Simulation summary

When InZr2YN (P4/mmm) is calculated with r²SCAN, the reflectance at a wavelength of 450 nm is 57 %, the reflectance at a wavelength of 550 nm is 56 %, the reflectance at a wavelength of 633 nm is 50 % and the reflectance at a wavelength of 650 nm is 50 %.
When Ni3SrP3 (Pm-3n) is calculated with r²SCAN, the reflectance at a wavelength of 450 nm is 56 %, the reflectance at a wavelength of 550 nm is 69 %, the reflectance at a wavelength of 633 nm is 76 % and the reflectance at a wavelength of 650 nm is 77 %.